First-principles data

substitutional S on the O site near the interface of amorphous Al2O3 on monolayer MoS2, 6.6 Å deep in the a-Al2O3 layer measured from interface 1, bonded to 3 Al
functional: HSE06+D3(BJ)
remark: one site in one model; one charge is only metastable; this method missed its lab check
Fermi level at the +1/0 charge-state crossover, relative to the monolayer MoS2 VBM: -0.07 eV
E_C − ε(+1/0) for monolayer MoS2: 2.19 eV
E(+1/0) − E_V, with E_V of amorphous Al2O3: 0.77 eV
CTL (+1/0) depth below the a-Al2O3 CBM: 4.67 eV

missing sulfur atom with 2 added fluorine atoms near the monolayer-MoS2/amorphous-HfO2 interface, defect depth 1.5 Å from interface 1, host monolayer MoS2
functional: HISS
remark: one site in one model; a metastable level in HSE06; the defect moves or rebonds away from this site; includes a wider rearrangement of the stack; involves a charge at which the stack's own anions bond to each other; the same calculation in HSE06 missed its lab check
Fermi level at the +2/+1 charge-state crossover, relative to the monolayer MoS2 VBM: 1.35 eV